| Compound | Symmetry | Theory | E$_{form}$ [eV per atom] |
|---|---|---|---|
| Rh1 Sn1 Y1 | P-62m | r2SCAN | -1.0 |
| Li2TiWO6 | Pc | r2SCAN | -2.7 |
| Mg3Au2Bi | P4/mmm | r2SCAN | -0.4 |
| Hg6 Li1 Lu1 | P-6m2 | r2SCAN | -0.3 |
| H3 Li1 Pd1 | Pm-3m | r2SCAN | -0.3 |
| KVMoO6 | P-1 | r2SCAN | -2.3 |
| Be1 Cl1 I1 | I2$_{1}$2$_{1}$2$_{1}$ | rev-vdW-DF2 | -1.0 |
| Cl3 H3 Mg1 S1 | R3m | r2SCAN | -1.0 |
| OsTeS | P213 | r2SCAN | -0.2 |
| SrCa3Pd | P4/mmm | PBEsol | -0.3 |
| La5MgAl2 | Amm2 | PBEsol | -0.2 |
| S3 Sc1 Y1 | Cmcm | r²SCAN+rVV10 | -2.3 |
| Au1 Ge2 Sb1 Te4 | Cmmm | r²SCAN+rVV10 | 0.0 |
| Ag1 Bi1 Br4 | Imma | r²SCAN+rVV10 | -0.7 |
| GaAsBr | P63/mmc | r²SCAN+rVV10 | -0.6 |
| BiInSe3 | R3m | r²SCAN+rVV10 | -0.6 |